Computed values

formula	case	method	remark	result
gaseous HCOOMe⁻	doublet, in loosely held pieces, anion of: methyl formate	ωB97X-D3(BJ)	the ion is at best metastable	lowest Hirshfeld (stockholder) charge at any one oxygen centre -0.47 e; maximum Hirshfeld partial charge among the O atoms -0.44 e; Hirshfeld atomic spin population of each O 0.00
gaseous AcOMe⁻	doublet, in loosely held pieces, anion of: methyl acetate	ωB97X-D3(BJ)	the ion is at best metastable	lowest Hirshfeld (stockholder) charge at any one oxygen centre -0.45 e; maximum Hirshfeld partial charge among the O atoms -0.43 e; Hirshfeld atomic spin population of each O 0.00
gaseous PGMEA⁻	doublet, in loosely held pieces, anion of: 1-methoxy-2-propyl acetate	ωB97X-D3(BJ)	the ion is at best metastable	lowest Hirshfeld (stockholder) charge at any one oxygen centre -0.41 e; maximum Hirshfeld partial charge among the O atoms -0.21 e; min. Hirshfeld spin on one O atom 0.00; highest O Hirshfeld spin population 0.04